DFT results

| Crystal | Symmetry | Case | Method | Remark | Result |
|---|---|---|---|---|---|
| T-phase (P42/nmc) HfO₂ (100) film with 8 layers of metal ions and vacuum on both sides | - | indexed on a 3.6 × 3.6 × 5.2 Å cell, with 3 × (O added as a peroxide) on each face per 37 Å² cell | r2SCAN+rVV10 | not checked against measurements; it may have no barrier to the lower form; only metastable | effective co-ordination number of cation layer 7, counting inwards from the face whose vacuum level is higher 6.7; effective co-ordination number of cation layer 8, counting inwards from the face whose vacuum level is higher 7.0 |
| pristine Mo(110) | - | MoOCl4 adsorbed on a full inhibitor layer of bis(dimethylamino)dimethylsilane (bound by SiMe2(NMe2)2 → SiC6H17N2* + ½ H2; 2.0 per nm²), 1.54 nm² cell, gas at 10 Pa | transition-state theory on rev-vdW-DF2//r2SCAN+rVV10 | not checked against measurements; the adsorbed precursor is ionized, so this holds only at about one per cell; with estimated vibrations | log10 of the equilibrium fractional coverage of the molecular (non-dissociated) precursor state at 400 °C, ignoring its reactions 0.0 |
| In_2 on one layer of hexagonal BN (h-BN) | - | lowest form found, unreacted with the surface | r2SCAN+rVV10 | this method missed its lab check | E_b/n relative to isolated adatoms (positive = attractive) 0.67 eV; detachment energy of one atom to an isolated adatom 1.35 eV; average binding energy per atom of the supported cluster, free-atom reference (positive = bound) 0.99 eV |
| clean NiSi(010) (Pnma setting, b the shortest axis) | - | Si atom (bonded to 4 Cl, and to Si of the surface) of intact adsorbed SiCl4, coverage 0.89 per nm² | PBEsol ΔSCF on r2SCAN+rVV10 geometries | not checked against measurements; the thin slab distorts; the surface is metastable, as it has a lower form; at best metastable, as a reacted form is lower | Si 2p3/2 BE shift from Si with 4 bonded Cl neighbors in SiCl₄ vapor (WF of the adsorbate-free surface added) -3.40 eV |
| MoF₆/β-Mo₂N(001) (clean surface) | - | coverage 0.69 per nm², intact | rev-vdW-DF2 | partly dissociated, with a bond stretched by over 18%; the surface is metastable, as it has a lower form | shortest adsorbate Mo–surface Mo bond length 2.65 Å |
| gas-phase dissociation Y(EtCp) → Y + EtCp | - | - | ωB97M-V//ωB97X-D3(BJ) | not checked against measurements; a ground state's spin is unsure; an atom's spin-orbit lowering may be too small | BDE(0 K) 4.00 eV |
| bare Ru(0001) | - | tricarbonyl(2,3-dimethylbutadiene)ruthenium adsorbed on a full inhibitor layer of acetylacetone (enol) (bound by Hacac → C5H7O2* + ½ H2; 2.5 per nm²), less one molecule per cell,, 1.57 nm² cell | r2SCAN+rVV10 | it binds more strongly between the inhibitors; the inhibitors move aside, over an unknown barrier | shortest C–Ru distance between the molecule and the surface (C in the molecule, Ru in the surface) 1.93 Å; minimum distance between ruthenium atoms of the molecule and surface ruthenium atoms 2.65 Å; height of the precursor Ru atom above the topmost heavy atom of the undisturbed layer -0.4 Å; net QTAIM (Bader) charge of the adsorbed species -0.85 e |
| gas-phase reaction ZnEt2(NCMe) → ZnEt2 + MeCN | - | NCMe: acetonitrile | ωB97M-V//PBE0-D3(BJ) | not checked against measurements; a ligand is only loosely held | DH_298 (bond dissociation enthalpy) 19.1 kJ/mol; Gibbs free energy change of the reaction at 298 K and 1 bar -14 kJ/mol; Gibbs free energy change of the reaction at 500 K and 1 bar -42 kJ/mol; Gibbs free energy change of the reaction at 700 K and 1 bar -69 kJ/mol |
| bare Si(100), with buckled dimers (p(2×2)) | - | C atom (in C5H7O; bonded to 3 H and C; one of 2 alike) of reacted acetylacetone (enol) (split into C5H7O (on Si) and OH (on Si)), coverage 0.85 per nm² | r2SCAN ΔSCF on r2SCAN+rVV10 geometries | not checked against measurements; other products may be lower; less sure, as electrons probably drifted into a level that the hole pulls down | ΔBE(C 1s) vs. C bonded to 3 H and C in Hacac(g) (heavy neighbor at 1.49 Å) -1.04 eV; final-state (screening) part of the C 1s shift (relative to C bonded to 3 H and C in gaseous Hacac, 1.49 Å from its heavy neighbour) -2.09 eV |
| interstitial H in non-crystalline Ga₂O₃ | - | charge -1, with H bonded to Ga at 1.63 Å, Ga at 1.78 Å, and 2.38 Å from the nearest O | r2SCAN meta-GGA | a learned potential made the glass; this method's wavenumbers just missed their lab check | largest harmonic wavenumber of the hydrogen vibrations 1733 1/cm; QTAIM charge of H -0.48 e |
| scandium-doped wurtzite AlN (41.7% of cation sites) | - | (0001) film at +2% biaxial strain, one quasi-random Al28Sc20N48 cell | DFT-LDA | the same calculation in r2SCAN+rVV10 missed its lab check | high-frequency relative permittivity ε_∞ perpendicular to c 5.68; ε_∞ parallel to c 6.20 |
| L12 Al3Sc | Pm-3m | - | r2SCAN (VASP) | not checked against measurements | total Fermi surface area, summed over both spins 23.3 Å⁻²; average Fermi velocity 9.40 ×10⁵ m/s; density of states at the Fermi level 0.295 states/(eV atom) |
| parallel-plate capacitor of wurtzite-type AlN(0001) with both Pt(111) plates grounded | - | 16 cation planes thick, fcc Pt strained to fit the film, abrupt single-domain model, planes counted from the interface that the polarization points away from | r2SCAN+rVV10 | not checked against measurements; an electrode reconstructed | Fermi-level density of states of cation layer 1 0.0066 per eV per cation; Fermi-level density of states of cation layer 2 0.0013 per eV per cation; Fermi-level density of states of cation layer 3 0.00014 per eV per cation; Fermi-level density of states of cation layer 4 1.4e-05 per eV per cation; Fermi-level density of states of cation layer 5 1.8e-06 per eV per cation; Fermi-level density of states of cation layer 6 2.1e-07 per eV per cation |
| reaction C6H6* → cyclo[CCHCHCHCHCH]* + H* on Si-terminated tetragonal MoSi2(112) precovered with 16.9 Si per nm² | - | 1.24 nm² cell | optB88-vdW//rev-vdW-DF2 | the same calculation in rev-vdW-DF2 missed its lab check on clean surfaces' barriers; the layer has a lower arrangement that the search missed; the surface itself rearranges; counts from the reactant's rearranged layer; the top may be too high, as its layer is in a higher form than the reactant's | E_a,app (from the gas-phase reactant) 0.73 eV; E_TS(covered) − E_TS(clean), both relative to the gas phase 0.29 eV |
| InAs (space group F-43m) doped with 5.6×10²⁰ cm⁻³ Sn occupying 3.12% of the In sublattice | - | periodic array of neutral dopants, at the undoped r2SCAN+rVV10 lattice, no spin-orbit coupling | HSE06 on r2SCAN geometries | not checked against measurements | E_F − E_C (rigid-band approximation, undoped host at the same electron concentration) 1.359 eV; DOS(E_F) of the pristine host under equivalent rigid-band electron doping 3e+21 per eV per cm³ |
| wurtzite zinc(II) oxide | P6₃mc, no. 186 | Sn–In complex (Sn_{Zn}–In_{Zn}), charge +1, atom: O with 2 Zn at 1.97 to 1.99 Å, 1 In at 2.12 Å and 1 Sn at 2.20 Å, 2.1 Å from the defect | PBEsol ΔSCF on r2SCAN geometries | such values missed their lab check | O 1s core-level shift relative to the perfect crystal 0.22 eV |